DFT results

When C_O in monoclinic HfO2 (P21/c) (charge -1, spin 1/2, on the O site with 4 Hf at a mean 2.20 Å, about C1 symmetry, nucleus: O with 3 Hf at 2.04 to 2.15 Å, 2.91 Å from the atom with the most spin) is calculated with HSE06 (remark: this charge is never the stable one), the isotropic ¹⁷O hyperfine coupling a is -8.53 MHz, the axial ¹⁷O hyperfine coupling b (A∥ = a + 2b) is -4.13 MHz, the quadrupole coupling eQVzz/h of ¹⁷O is -0.76 MHz, the field-gradient asymmetry η is 0.71, the net spin on the atom (in its Voronoi cell) is 0.027 electrons and the net s spin on the atom (in its PAW sphere) is 0.001 electrons.
When As on Si's site next to N on O's site in alpha-quartz SiO2 (P3221) (charge +1, spin 1/2, about C1 symmetry, nucleus: O with 2 Si at 1.60 to 1.63 Å, 2.76 Å from the atom with the most spin) is calculated with r2SCAN on HSE06 geometries (remark: in a test radical the isotropic part was over 25% off the all-electron value), the isotropic ¹⁷O hyperfine coupling a is -0.91 MHz and the axial ¹⁷O hyperfine coupling b (A∥ = a + 2b) is -2.87 MHz.
When Cu on Al's site in alpha-Al2O3 (R-3c) (charge -1, spin 1/2, about C1 symmetry, nucleus: O with 4 Al at 1.84 to 2.01 Å, 4.18 Å from the atom with the most spin) is calculated with DD-PBE0 on HSE06 geometries, the isotropic ¹⁷O hyperfine coupling a is -2.11 MHz, the axial ¹⁷O hyperfine coupling b (A∥ = a + 2b) is -0.56 MHz, the quadrupole coupling eQVzz/h of ¹⁷O is 2.33 MHz and the net spin on the atom (in its Voronoi cell) is 0.003 electrons.